K₅NaTe₃ (P6̄2m, hexagonal); SevenNet-0 (machine-learned potential) (remark: without LO-TO splitting); maximum zone-center phonon frequency (no LO-TO splitting): 190 1/cm
InAl₂GaS₆ (R3, rhombohedral); LDA; hole eff. mass (directional harmonic avg.): 0.620 mₑ
magnesium metasilicate (Cm, monoclinic); HSE06@PBE; calculated Eg (direct): 3.612 eV [experiment: MgSiO3 (enstatite, Pbca): band gap 8.8 eV (300 K, normal-incidence specular reflectance)]
Li2TaOsS6 (R3); MACE-MPA-0 (machine-learned potential); mean atomic volume: 18 Å³/atom